Within r²SCAN, EuGaAl in P63/mmc is found to have a shear modulus of 27.9 GPa and a Young's modulus of 68 GPa.